Calculated properties

Calculations on a neutral N-site vacancy (V_{N}) (next to 1 Al and 3 Ga) in Ga2AlN3 [Imm2, no. 44] (periodic cell with 30 atoms) with r2SCAN meta-GGA yield a M_tot per cell of 1 μ_B and a max. atomic spin moment ms of 0.059 μ_B.

Calculations on Hf substituting for Zr in Zr2AlN [P63/mmc] (6.25% Hf) with GGA-PBE yield a mean density of states in a window of roughly ±0.4 eV centred on EF of 0.373 states/eV per atom.

Calculations on a (100)-oriented surface of beta-AlGaO3 [C2/m, no. 12] (slab thickness = 11.8 Å) with GGA-PBE yield a γ_surf of 0.64 J/m².

With DFT-LDA, we obtain for a (010)-oriented surface of ordered Hf0.5Ti0.5Si2 [Amm2, no. 38] (slab thickness = 7.2 Å) a vacuum work function of 4.48 eV.

Calculations on a Pd-for-In substitution (Pd_{In}) in ordered In0.5Ga0.5Te [R-3m, no. 166] (on 1 of 7 sublattice sites) with GGA-PBEsol yield a mean density of states in a window of roughly ±0.4 eV centred on EF of 0.356 states/eV per atom.

Calculations on a Ni-for-Co substitution (Ni_{Co}) in Co4NbTi [F-43m, no. 216] (on 1 of 16 sublattice sites) with r2SCAN+rVV10 yield a mean density of states in a window of roughly ±0.4 eV centred on EF of 1.241 states/eV per atom, a degree of spin polarisation around EF of -0.82 % and a max. atomic spin moment ms of 1.517 μ_B.

Calculations on a (100)-oriented surface of Pt4MoV [C2/m, no. 12] (slab thickness = 16.8 Å) with DFT-LDA yield a mean density of states in a window of roughly ±0.2 eV centred on EF of 0.950 states/eV per atom.

Calculations on a (010)-oriented surface of ordered Hf0.5Ti0.5O2 [P2_12_12, no. 18] (slab thickness = 5.1 Å) with GGA-PBEsol yield a CBM depth below vacuum of 3.78 eV.

Calculations on a Cu-for-Zn substitution (Cu_{Zn}) (site 5 of 5) in Zn5Mg2O7 [R3m, no. 160] (on 1 of 15 sublattice sites) with HSE06 hybrid DFT (remark: doubtful: the step to a band edge, which was taken from another method's bands, may not hold here) yield a calculated largest eigenvalue gap in the neighborhood of the Fermi level of 2.352 eV and a calculated energy gap between occupied and unoccupied states of 2.352 eV.

Calculations on a (11-20) film of AlCu (about 10 Å thick, with Ga for the outermost Al) with GGA-PBEsol (remark: doubtful) yield a z_max − z_min of the atomic positions of 8.357 Å.

Calculations on a (100)-oriented surface of MoTaN2 [Imm2, no. 44] (slab thickness = 4.3 Å) with GGA-PBEsol yield a γ_surf of 2.91 J/m².

In the lab, Bi2Se3 (R-3m) shows a band gap of 0.3 eV (298 K). Calculations on rhombohedral Bi2Se3 [R-3m] with r2SCAN+D3(BJ) yield a calculated min. direct gap of 0.396 eV.